First-principles data

r2SCAN on HSE06 geometries run on wurtzite aluminum nitride [P63mc], Sb_N, charge -1, spin 1/2, about Cs symmetry, nucleus: Al with 4 N at 1.86 to 1.90 Å, 4.92 Å from the atom with the most spin, mean of 2 alike (remark: the isotropic part lacks core polarization) finished: isotropic ²⁷Al hyperfine coupling a = 43.0 MHz, axial ²⁷Al hyperfine coupling b (A∥ = a + 2b) = 1.55 MHz
DD-PBE0 on HSE06 geometries run on alpha-Al2O3 [R-3c], Ga on Al's site next to interstitial O, charge +1, spin 1/2, about C1 symmetry, nucleus: Al with 6 O at 1.76 to 1.96 Å, 1.77 Å from the atom with the most spin (remark: the isotropic part lacks core polarization) finished: isotropic ²⁷Al hyperfine coupling a = -18.0 MHz, axial ²⁷Al hyperfine coupling b (A∥ = a + 2b) = 1.89 MHz
r2SCAN on HSE06 geometries run on hafnium oxide [Pca21], Al_Hf–N_O complex, charge +3, spin 1/2, on the O site with 3 Hf at a mean 2.10 Å, about C1 symmetry, nucleus: Al with 4 O at 1.79 to 1.89 Å, 1 N at 1.95 Å and 2 Hf at 2.89 to 2.91 Å, part of the defect, 1.95 Å from the atom with the most spin (remark: the electron may be partly the host's own; the isotropic part lacks core polarization) finished: isotropic ²⁷Al hyperfine coupling a = 30.0 MHz, axial ²⁷Al hyperfine coupling b (A∥ = a + 2b) = 4.95 MHz